Simulation summary

Calculations on an In atom (bonded to 6 O; 3.31 Å from the defect) at interstitial H (charge -1; as a hydroxyl; nearest metals In at 2.5 Å, In at 2.6 Å, In at 2.8 Å, In at 2.9 Å and In at 3.3 Å) in a-In2O3 with DFT-r2SCAN (remark: not checked against measurements; a learned potential made the glass; it may ionize in a larger cell; metals trap two of the electrons, and in HSE06 such forms are almost never as stable as charge +1; without the cell's charged background, about 0.2 eV higher per unit of positive charge; with the core hole its sign may differ) yield a ΔE_B(In 1s, initial state) with respect to the pristine-film In average of -0.32 eV and an initial-state ΔBE(In 1s) vs. the same atom without the defect of -0.16 eV.
Calculations on an O atom (bonded to 3 In at 2.06 to 2.13 Å) in amorphous phase of InGaZnO4 (3 K/ps quench) (defect-free, quenched sample 6) with HSE06 on r²SCAN geometries (remark: such values missed their lab check; a learned potential made the glass) yield a NQCC C_Q for ¹⁷O of 4.82 MHz.
Calculations on P migration by the interstitial mechanism in TiAlN2 in I41/amd (at rest P takes a site of N and pushes that atom out, in the fastest direction, within the (001) plane, under 1 bar each of PH3 and H2, as if the solution stayed dilute and no compound formed) with RPBE + harmonic transition-state theory on rescaled r²SCAN geometries and vibrations (remark: not checked against measurements; the small cell strains the interstitial, raising its energy; the small cell strains the saddle, raising its energy; one saddle of the network is mostly a move of host atoms, with an assumed prefactor) yield a log₁₀ of the permeability Φ (atoms m⁻¹ s⁻¹) at 100 °C of -97.0, a log₁₀ of the permeability Φ (atoms m⁻¹ s⁻¹) at 400 °C of -43.6 and a log₁₀ of the permeability Φ (atoms m⁻¹ s⁻¹) at 800 °C of -18.8.
Calculations on the (Y_{Al} + Zn_{Al}) complex in wurtzite aluminum nitride (charge 0, spin 1/2, about Cs symmetry, nucleus: N with 3 Al at 1.85 to 1.87 Å and 1 Zn at 1.97 Å, 3.08 Å from the atom with the most spin, mean of 2 alike) with r²SCAN on HSE06 geometries (remark: in a test radical the isotropic part was over 25% off the all-electron value) yield an isotropic ¹⁴N hfcc of 5.20 MHz and a dipolar hyperfine coupling T of ¹⁴N (A∥ = A_iso + 2T) of 4.27 MHz.
With DFT-r2SCAN, we obtain for the bound Br–vacancy pair, with the vacancy on the Ti site, in dititanium nitride in P4_2/mnm, tetragonal (Br next to 4 N and 5 Ti, including the vacancy's formation, Br taken from HBr with release of H2, removed Ti referred to the pure element) (remark: not checked against measurements) a dissolution energy neglecting zero-point vibrations of 4.72 eV and a ZPE-corrected solution energy of 4.73 eV.
With HISS + transition-state theory with r²SCAN prefactors, we obtain for interstitial H in non-crystalline In-W oxide of metal ratio In:W = 14:1 (156-atom sample no. 6) (remark: a learned potential made the glass; the activation energy is too high, to judge by measurements on In-Ga-Zn oxides) an E_a from an Arrhenius fit of the defect diffusivity over 100–400 °C, charge state +1 of 1.56 eV and a log10 of the frequency factor D_0 for diffusion in cm²/s, charge +1, 100–400 °C of -1.1.
With DFT-r2SCAN, we obtain for interstitially incorporated Pt in amorphous Ru72B28 (relaxed from the largest voids, mean over sites) (remark: not checked against measurements; a learned potential made the glass; other atoms move most in some hops) a transition-state solution energy for the easiest hop, relative to bulk platinum of 2.62 eV.
With HSE06 on r²SCAN geometries, we obtain for an In atom (bonded to 6 O at 2.05 to 2.36 Å) in amorphous In-Ga-Zn oxide (In:Ga:Zn = 3:1:1) (defect-free, quenched sample 7) (remark: such values missed their lab check, which had only other elements; a learned potential made the glass) a QCC C_Q for In-115 of 301 MHz.
Calculations on the reaction Ti(N(CH3)2)2Cl2* → Ti(N(CH3)2)2Cl* + Cl* on Si/Ti-terminated C54-TiSi2(131) (axes a < b < c) with rev-vdW-DF2 (remark: this method puts whole depositions too far uphill) yield an energy of reaction with all species adsorbed separately of -0.90 eV.
With rev-vdW-DF2, we obtain for the band of the less bonded N-H stretch of hydrogen-bonded NH2 bonded to Hf and Si (one mode per cell) at the reacting site after the step N-H* + HfI4 → N-HfI3* + HI on (0001)-oriented β-Si3N4 with 6.0 NH2 and 6.0 NH surface species per nm² (1.5 nm² cell) (remark: not checked against measurements; the product may have lower forms) an infrared band strength per cell for out-of-plane polarisation of 9.1 km/mol.
With RPBE//rev-vdW-DF2, we obtain for cyclo[CH(SiI)CHCHCHCH](ads) → C5H5(ads) + SiI(ads) over Si-terminated Mo5Si3 (110) (remark: not checked against measurements; a bond is so stretched that an adsorbate may be little more than its pieces) an energy of reaction with all species adsorbed separately of -0.04 eV.
Calculations on monoclinic (P21/c) ZrO2 with Y on 12.5% of the cation sites and compensating vacancies on 3.12% of the O sites (clamped to the polar phase's (001) plane at -2% biaxial strain, in its own lowest orientation, one quasi-random Zr28Y4O62 cell) with DFT-PBEsol (remark: not checked against measurements) yield a mean static relative permittivity at constant strain of 19.3, a static permittivity normal to the film at fixed strain, with its long axis along the film's normal and its twofold axis in the film's plane of 17.0, a mean optical dielectric constant of 5.14, a lowest eigenvalue of the clamped static dielectric tensor of 16.9, a middle principal static relative permittivity at fixed strain of 19.9 and a largest principal static ε_r at constant strain of 21.1.